Computed values

theta-alumina [C2/m], defect pair of a F-for-O substitution and a Mg-for-Al substitution, in its lowest form at each charge
functional: DD-r2SCAN
remark: not checked against measurements
trap level Et − Ev (+/0): 1.29 eV
pressure derivative of the (+1/0) level position above the valence-band maximum: -9 meV/GPa
∂(E_CBM − ε(+1/0))/∂P: 54 meV/GPa

amorphous oxide with a metal composition of In:Ga:Zn = 2:1:1, Ga atom (bonded to 5 O; 3.35 Å from the defect) at an O vacancy with one H 2.6 Å away (charge -1; as H on metal; the missing O was bonded to 3 In; the metals nearest to the vacant site are In at 1.7 Å, In at 1.8 Å, In at 2.3 Å, In at 3.1 Å and Ga at 3.4 Å)
functional: HSE06 on r2SCAN geometries
remark: such values missed their lab check; a learned potential made the glass; it may ionize in a larger cell; metals trap two of the electrons, and in HSE06 such forms are almost never as stable as charge +1; the sign means little, as η is near 1
⁷¹Ga quadrupole coupling C_Q (eQV_zz/h): 17.8 MHz

4H-silicon carbide, defect pair of a P-for-C substitution and a vanadium-for-Si substitution, in its lowest form at each charge
functional: r2SCAN
remark: not checked against measurements
lowest principal elastic dipole moment at charge +2 and EF = Ev (positive sign: defect expands the lattice): -0.2 eV
intermediate principal value of the force dipole tensor (elastic dipole, positive for dilation of the crystal) in the +2 charge state, EF at the valence band top: 25.9 eV
maximum eigenvalue of the elastic dipole tensor Pij for q = +2 and EF = E_VBM (positive = expansive): 25.9 eV

hydroxyl-terminated wurtzite ZnO(0001) with bridging OH at a surface density of 5.6 nm⁻², surface O atom (bonded to H and Zn, and to B of the adsorbate; donating an H bond to O; 0.6 Å above the adsorbate-free surface's top heavy atom) beside intact adsorbed BF3, coverage 0.92 per nm²
functional: HSE06 ΔSCF on r2SCAN+rVV10 geometries
remark: its lab check passed, but had no case like this; the slab has an unscreened polarization field; the slab's own field lowers the top's lines by roughly 0.2 eV against the substrate's; a bond of the surface opens
binding energy Eb of the oxygen 1s level with respect to the vacuum level of the surface without adsorbates (calibrated to one measured line): 534.96 eV
O 1s chemical shift referenced to the substrate's own O 1s line: 1.85 eV

2H-MoTe₂ (space group P63/mmc) doped with 1.6×10²¹ cm⁻³ fluorine occupying 6.25% of the tellurium sites, bulk layered crystal, periodic array of neutral dopants, at the undoped r2SCAN+rVV10 lattice, site symmetry 3m, no spin-orbit coupling
functional: r2SCAN on r2SCAN+rVV10 geometries
remark: not checked against measurements; another form is close in energy, and other methods may prefer it
magnetic moment per dopant atom: 0.70 Bohr magnetons
atom-resolved magnetic moment M(F): 0.00 Bohr magnetons
local magnetic moment on the neighbors of F: 0.64 Bohr magnetons

aqueous cleavage of the Si-O bond of Si(CF₃)(OH)₂-OSiH₃ (a cluster model of a low-k film or a silane's monolayer) by water, 3 further explicit waters, in pure water, associative path
functional: LC-ωPBE-D3(BJ)/SMD//B3LYP-D4
remark: this method missed its lab check
Gibbs free energy barrier at 25 °C (largest rise from the reactants or any preceding minimum): 45.5 kJ mol⁻¹
log10 of the pseudo-first-order Eyring rate constant per bond in s⁻¹ at 25 °C in pure water: 4.8

amorphous oxide with a metal composition of In:Ga:Zn = 5:1:3, 40 In atoms, defect-free, quenched sample 5
functional: r2SCAN
remark: not checked against measurements; a learned potential made the glass
mean initial-state 1s binding energy of the 19 In atoms bound to 5 O minus that of all In atoms: 0.05 eV
mean initial-state 1s binding energy of the 19 In atoms bound to 6 O minus that of all In atoms: -0.06 eV

gas-phase dissociative electron attachment e⁻ + Co(acac)(C2H4) → Co(C2H4) + acac⁻, acac: acetylacetonato
functional: r2SCAN-D4//ωB97X-D3(BJ)
remark: not checked against measurements; a ground state's spin is unsure
thermochemical threshold at 0 K: 2.06 eV